Simulation summary

We ran optB88-vdW on rev-vdW-DF2 geometries on an ordered monolayer of the thiol C12H23F3S (R-SH → RS* + ½ H2, R = 12,12,12-trifluorododecyl) on adsorbate-free Cu(100) surface (3.94 molecules per nm², 1 per cell) (remark: not checked against measurements; noisy by about 0.05 eV) and found that its work function of the uncoated surface is 4.84 eV.

We ran optB88-vdW on rev-vdW-DF2 geometries on an ordered monolayer of the amine C6H7N (R-NH2 → RNH2*, R = phenyl) on bare Mo(110) (4.77 molecules per nm², 2 per cell) (remark: not checked against measurements; noisy by about 0.05 eV) and found that its work function of the uncoated surface is 4.85 eV.

When an ordered monolayer of the carboxylic acid C9H18O2 (R-COOH → RCOO* + ½ H2, R = octyl) on adsorbate-free Ag(111) surface (4.63 molecules per nm², 1 per cell) is calculated with optB88-vdW on rev-vdW-DF2 geometries (remark: not checked against measurements; noisy by about 0.05 eV), the work function of the uncoated surface is 4.80 eV.

We ran BEEF-vdW on rev-vdW-DF2 geometries on an ordered monolayer of the thiol C10H5F17S (R-SH → RS* + ½ H2, R = 1H,1H,2H,2H-perfluorodecyl) on adsorbate-free Au(111) surface (2.29 molecules per nm², 1 per cell) (remark: not checked against measurements; without the herringbone reconstruction) and found that its work function of the uncoated surface is 5.38 eV.